Calculated properties

[DFT (PBEsol)] hexagonal GeSi3 [#187], boron incorporated on the silicon sublattice (BSi) (site 1 of 3), on 1 of 24 sublattice sites: computed gap between filled and empty levels = 0.000 eV
[DFT (PBEsol)] trigonal Sc5GaN6 [#164]: computed gap between filled and empty levels = 0.186 eV